{"formula": "CePt₂Rh", "sg": "P3₁21", "xc": "DFT (r2SCAN)", "shear elastic modulus [GPa]": 66, "Young's modulus [GPa]": 176}
{"formula": "AuInLaPdSn", "sg": "P4/nmm", "xc": "DFT (r2SCAN)", "shear elastic modulus [GPa]": 19, "Young's modulus [GPa]": 55}
{"formula": "PtAu8In", "sg": "Cmmm", "xc": "DFT (r2SCAN)", "shear elastic modulus [GPa]": 25, "Young's modulus [GPa]": 72}
{"formula": "Be₃CrSc₂", "sg": "P6₃/mmc", "xc": "DFT (r2SCAN)", "shear elastic modulus [GPa]": 57, "Young's modulus [GPa]": 140}
{"formula": "BrEu₃F₄I", "sg": "I4mm", "xc": "r²SCAN+rVV10", "shear elastic modulus [GPa]": 24, "Young's modulus [GPa]": 61}
{"formula": "LaMg₂Ni₉", "sg": "R3̄m", "xc": "DFT (r2SCAN)", "shear elastic modulus [GPa]": 65, "Young's modulus [GPa]": 168}
{"formula": "CrW₃", "sg": "Pm3̄n", "xc": "DFT (PBE)", "shear elastic modulus [GPa]": 138, "Young's modulus [GPa]": 357}
{"formula": "L12 Ag₃Mg", "sg": "Pm3̄m", "xc": "DFT (r2SCAN)", "shear elastic modulus [GPa]": 24, "Young's modulus [GPa]": 67}
{"formula": "AsSeTi", "sg": "C2/m", "xc": "r²SCAN+rVV10", "shear elastic modulus [GPa]": 83, "Young's modulus [GPa]": 199}
{"formula": "ordered Ba₀.₅Sr₀.₅Cu₂O₂", "sg": "I4̄m2", "xc": "DFT (r2SCAN)", "shear elastic modulus [GPa]": 25, "Young's modulus [GPa]": 68}
{"formula": "AlCY", "sg": "P4/nmm", "xc": "DFT (r2SCAN)", "shear elastic modulus [GPa]": 77, "Young's modulus [GPa]": 187}
{"formula": "OSeTh", "sg": "P4/nmm", "xc": "DFT (r2SCAN)", "shear elastic modulus [GPa]": 63.8, "Young's modulus [GPa]": 163}
{"formula": "Ca₃In₃IrPd₂", "sg": "P6̄2m", "case": "no spin", "xc": "DFT (r2SCAN)", "shear elastic modulus [GPa]": 28, "Young's modulus [GPa]": 74}
{"formula": "MgNi₂Ti", "sg": "Fm3̄m", "xc": "DFT (r2SCAN)", "shear elastic modulus [GPa]": 56, "Young's modulus [GPa]": 149}
{"formula": "GdIr₄Zn", "sg": "Cmmm", "xc": "DFT (r2SCAN)", "shear elastic modulus [GPa]": 69, "Young's modulus [GPa]": 187}
{"formula": "ordered K₀.₂₅Li₀.₇₅UO₃", "sg": "Im3̄", "xc": "r²SCAN+U", "shear elastic modulus [GPa]": 61.8, "Young's modulus [GPa]": 156}
{"formula": "PW₄", "sg": "P4̄m2", "xc": "DFT (r2SCAN)", "shear elastic modulus [GPa]": 141, "Young's modulus [GPa]": 364}
{"formula": "AlC₄Mo₄V", "sg": "R3m", "case": "no spin", "xc": "DFT (r2SCAN)", "shear elastic modulus [GPa]": 162, "Young's modulus [GPa]": 406}
{"formula": "Zr4Ag3", "sg": "I4/mmm", "xc": "DFT (r2SCAN)", "shear elastic modulus [GPa]": 43, "Young's modulus [GPa]": 113}
{"formula": "LuMgTl", "sg": "P-62m", "xc": "DFT (r2SCAN)", "shear elastic modulus [GPa]": 47, "Young's modulus [GPa]": 112}
{"formula": "Ge₂TiV₂", "sg": "P4/mbm", "xc": "DFT (r2SCAN)", "shear elastic modulus [GPa]": 97, "Young's modulus [GPa]": 245}
{"formula": "Co₃InS₂Sn", "sg": "R3̄m", "xc": "DFT (r2SCAN)", "shear elastic modulus [GPa]": 72, "Young's modulus [GPa]": 178}
{"formula": "sulvanite-type Cu3TaS4", "sg": "P-43m", "xc": "DFT (r2SCAN)", "shear elastic modulus [GPa]": 27, "Young's modulus [GPa]": 67}
{"formula": "BiCuSr", "sg": "P6₃/mmc", "xc": "DFT (r2SCAN)", "shear elastic modulus [GPa]": 32, "Young's modulus [GPa]": 78}